Computed values

- Ruddlesden-Popper distrontium titanate: the study of doping limits (r2SCAN, against HSE06's band edges) n-type doping limit below the conduction band minimum -1.491 eV, p-type doping limit relative to the valence band maximum 0.93 eV
- NaBiTe2 (space group R-3m, no. 166): the study of doping limits (r2SCAN+rVV10, against HSE06's band edges) n-type doping limit below the conduction band minimum 0.30 eV, p-type doping limit relative to the valence band maximum 0.41 eV, higher of the two doping limits, each measured into the gap from its band edge 0.41 eV
- As4Se4 (arsenic monoselenide) (space group P21/c, no. 14): the study of doping limits (r2SCAN+rVV10, against HSE06's band edges) n-type doping limit below the conduction band minimum 0.41 eV
- SrCaSi (space group Pnma, no. 62): the study of doping limits (r2SCAN, against HSE06's band edges) n-type doping limit below the conduction band minimum -0.74 eV, p-type doping limit relative to the valence band maximum -0.23 eV
- RuPS (space group P21/c, no. 14): the study of doping limits (r2SCAN+rVV10, against HSE06's band edges) n-type doping limit below the conduction band minimum 0.20 eV, p-type doping limit relative to the valence band maximum 0.51 eV
- ordered Mg0.25Hg0.75Se (space group P-43m, no. 215): the study of doping limits (r2SCAN+rVV10, against HSE06's band edges) n-type doping limit below the conduction band minimum -0.57 eV, p-type doping limit relative to the valence band maximum 0.08 eV, lower of the n-type and p-type doping limits -0.57 eV
- ordered MgSe0.5S0.5 (space group R3m, no. 160): the study of doping limits (r2SCAN+rVV10, against HSE06's band edges) n-type doping limit below the conduction band minimum -0.65 eV, p-type doping limit relative to the valence band maximum 0.33 eV, lower of the n-type and p-type doping limits -0.65 eV
- InGa2N3 (space group Cmc21, no. 36): the study of doping limits (r2SCAN+rVV10, against HSE06's band edges) n-type doping limit below the conduction band minimum -1.41 eV, p-type doping limit relative to the valence band maximum 0.04 eV